[r²SCAN] Ir2TiSn [I4/mmm, No. 139]: electric field gradient (EFG) Vzz at iridium nuclei = -0.50 ×10²¹ V/m², EFG asymmetry parameter η at the Ir site = 0.00, magnitude of the Ir quadrupole coupling constant = 9.85 MHz, maximum iridium nuclear quadrupole resonance (NQR) frequency = 4.93 MHz
[r²SCAN] NiIr2Pt [I-4m2, No. 119]: electric field gradient (EFG) Vzz at platinum nuclei = 4.34 ×10²¹ V/m², EFG asymmetry parameter η at the Pt site = 0.00
[r²SCAN] Mg5PdAu2 [Pbam, No. 55]: electric field gradient (EFG) Vzz at gold nuclei = 8.05 ×10²¹ V/m², EFG asymmetry parameter η at the Au site = 0.45
[r²SCAN] YPdPtAu [Pmmm, No. 47]: electric field gradient (EFG) Vzz at platinum nuclei = -14.4 ×10²¹ V/m², EFG asymmetry parameter η at the Pt site = 0.26, electric field gradient (EFG) Vzz at gold nuclei = -12.3 ×10²¹ V/m², EFG asymmetry parameter η at the Au site = 0.96, magnitude of the Au quadrupole coupling constant = 163 MHz, maximum gold nuclear quadrupole resonance (NQR) frequency = 93.0 MHz
[r²SCAN] Sr2Pt3AuAl4 [P-4m2, No. 115]: electric field gradient (EFG) Vzz at gold nuclei = 18.8 ×10²¹ V/m², EFG asymmetry parameter η at the Au site = 0.00
[r²SCAN+rVV10] BaAuP [P213]: electric field gradient (EFG) Vzz at gold nuclei = 60.2 ×10²¹ V/m², EFG asymmetry parameter η at the Au site = 0.00
[r²SCAN] Sr6PtZn2 [P21/c]: electric field gradient (EFG) Vzz at platinum nuclei = 3.55 ×10²¹ V/m², EFG asymmetry parameter η at the Pt site = 0.63, electric field gradient (EFG) Vzz at zinc nuclei = -2.22 ×10²¹ V/m², EFG asymmetry parameter η at the Zn site = 0.42, magnitude of the Zn quadrupole coupling constant = 6.54 MHz, maximum zinc nuclear quadrupole resonance (NQR) frequency = 1.90 MHz
[r²SCAN+rVV10] Y5HgSe4 [I4/m]: electric field gradient (EFG) Vzz at mercury nuclei = 1.08 ×10²¹ V/m², EFG asymmetry parameter η at the Hg site = 0.00, magnitude of the Hg quadrupole coupling constant = 10.1 MHz, maximum mercury nuclear quadrupole resonance (NQR) frequency = 5.03 MHz
[r²SCAN+rVV10] SmAuBi2 [P4/nmm, No. 129]: electric field gradient (EFG) Vzz at gold nuclei = -3.59 ×10²¹ V/m², EFG asymmetry parameter η at the Au site = 0.00, magnitude of the Au quadrupole coupling constant = 47.5 MHz, maximum gold nuclear quadrupole resonance (NQR) frequency = 23.8 MHz
[r²SCAN] TaVRhIr [I-4m2, No. 119]: electric field gradient (EFG) Vzz at iridium nuclei = 1.15 ×10²¹ V/m², EFG asymmetry parameter η at the Ir site = 0.62
[r²SCAN] CrNiPdPt [I-4m2]: electric field gradient (EFG) Vzz at platinum nuclei = 5.21 ×10²¹ V/m², EFG asymmetry parameter η at the Pt site = 0.54
[r²SCAN+rVV10] Na4Au2BiSb [Amm2, No. 38]: electric field gradient (EFG) Vzz at gold nuclei = -37.6 ×10²¹ V/m², EFG asymmetry parameter η at the Au site = 0.61, magnitude of the Au quadrupole coupling constant = 497 MHz, maximum gold nuclear quadrupole resonance (NQR) frequency = 264 MHz
[r²SCAN] Sr2AgAu2 [Immm, No. 71]: electric field gradient (EFG) Vzz at gold nuclei = 24.3 ×10²¹ V/m², EFG asymmetry parameter η at the Au site = 0.35, magnitude of the Au quadrupole coupling constant = 321 MHz, maximum gold nuclear quadrupole resonance (NQR) frequency = 164 MHz
[r²SCAN] SrRhF6 [P-1]: electric field gradient (EFG) Vzz at strontium nuclei = -2.90 ×10²¹ V/m², EFG asymmetry parameter η at the Sr site = 0.50, magnitude of the Sr quadrupole coupling constant = 21.4 MHz, maximum strontium nuclear quadrupole resonance (NQR) frequency = 3.49 MHz, electric field gradient (EFG) Vzz at rhodium nuclei = -23.4 ×10²¹ V/m², EFG asymmetry parameter η at the Rh site = 0.05
[r²SCAN] Sr2IrZn3Ge4 [P-4m2]: electric field gradient (EFG) Vzz at iridium nuclei = -5.19 ×10²¹ V/m², EFG asymmetry parameter η at the Ir site = 0.00
[r²SCAN] VPdPt2 [I4/mmm]: electric field gradient (EFG) Vzz at vanadium nuclei = -0.52 ×10²¹ V/m², EFG asymmetry parameter η at the V site = 0.72, magnitude of the V quadrupole coupling constant = 0.648 MHz, maximum vanadium nuclear quadrupole resonance (NQR) frequency = 0.131 MHz
[r²SCAN+U] KNiOs2O8 [C2/m, No. 12]: electric field gradient (EFG) Vzz at osmium nuclei = -10.5 ×10²¹ V/m², EFG asymmetry parameter η at the Os site = 0.55, magnitude of the Os quadrupole coupling constant = 218 MHz, maximum osmium nuclear quadrupole resonance (NQR) frequency = 115 MHz
[r²SCAN] FeCoRhIr [Pmmm, No. 47]: electric field gradient (EFG) Vzz at iridium nuclei = 9.91 ×10²¹ V/m², EFG asymmetry parameter η at the Ir site = 0.28, magnitude of the Ir quadrupole coupling constant = 196 MHz, maximum iridium nuclear quadrupole resonance (NQR) frequency = 99.0 MHz
[r²SCAN] Mg13Au2 [P-1, No. 2]: electric field gradient (EFG) Vzz at gold nuclei = -5.63 ×10²¹ V/m², EFG asymmetry parameter η at the Au site = 0.70, magnitude of the Au quadrupole coupling constant = 74.5 MHz, maximum gold nuclear quadrupole resonance (NQR) frequency = 40.2 MHz
[r²SCAN] AuGe [Fddd, No. 70]: electric field gradient (EFG) Vzz at gold nuclei = 9.35 ×10²¹ V/m², EFG asymmetry parameter η at the Au site = 0.10, magnitude of the Au quadrupole coupling constant = 124 MHz, maximum gold nuclear quadrupole resonance (NQR) frequency = 62.0 MHz
[r²SCAN] V4AuAl3 [Immm, No. 71]: electric field gradient (EFG) Vzz at gold nuclei = 20.9 ×10²¹ V/m², EFG asymmetry parameter η at the Au site = 0.05, magnitude of the Au quadrupole coupling constant = 276 MHz, maximum gold nuclear quadrupole resonance (NQR) frequency = 138 MHz
[r²SCAN] CaRuIrGa2 [P4/nmm, No. 129]: electric field gradient (EFG) Vzz at ruthenium nuclei = 1.31 ×10²¹ V/m²
[r²SCAN] Mg4PtCu [I422, No. 97]: electric field gradient (EFG) Vzz at platinum nuclei = -21.3 ×10²¹ V/m², EFG asymmetry parameter η at the Pt site = 0.00
[r²SCAN] Ni2AuZn8 [C2/m, No. 12]: electric field gradient (EFG) Vzz at gold nuclei = -10.2 ×10²¹ V/m², EFG asymmetry parameter η at the Au site = 0.05